First-principles data

Formula & Symmetry & Case & Functional & Remark & Result \\
\hline
Hf2ZrRh & P4/mmm & -1.6% uniaxial strain along [110] & HSE & - & lowest zone-center optical phonon frequency (negative if imaginary) 75.99 cm⁻¹ \\
rhombohedral copper aluminum ditelluride & R3m, rhombohedral & ε_[1$\bar{1}$00] = +3%, uniaxial & r²SCAN & - & lowest zone-center optical phonon frequency (negative if imaginary) 42.25 cm⁻¹ \\
rhombohedral Ta$_2$GaC & R$\bar{3}$m, rhombohedral & - & r²SCAN+D3(BJ) & - & DOS near E$_F$ (about ±0.2 eV) 0.452 states/eV per atom; average v$_F$ 5.303 10⁵ m/s \\
orthorhombic NbRu$_4$Al$_3$ & Pmmm, orthorhombic & - & HSE & doubtful: it includes the strain energy of another functional's geometry & formation energy -0.85 eV per atom \\
MgV2Te4 & C2/m & - & HISS & doubtful & effective mass of electrons 0.22 m_0 \\
hexagonal sodium phosphide & - & - & SCAN & - & effective mass of electrons 0.14 m_0 \\
Ge2As2Te5 & P-3m1 & -1.5% uniaxial strain along [11-20] & r²SCAN+rVV10 & - & lowest zone-center optical phonon frequency (negative if imaginary) -75.82 cm⁻¹ \\
monoclinic Ca$_2$La$_4$CoNi$_3$ & Cm, monoclinic & - & MACE-MPA-0 (machine-learned potential) & - & isotropic shear modulus μ (Hill approximation) 13.79 GPa; Hill Young's modulus E$_H$ 36.76 GPa; ω$_{max}$(Γ) of the simulation cell 152.0 cm⁻¹; energy relative to the composition-weighted average of CaLa$_2$Ni$_2$ and CaLa$_2$Co$_2$ in their Cmmm forms 0.854 meV atom⁻¹; Voigt-Reuss-Hill Poisson ratio ν$_{VRH}$ 0.333; polycrystalline P-wave velocity 3.173 km/s \\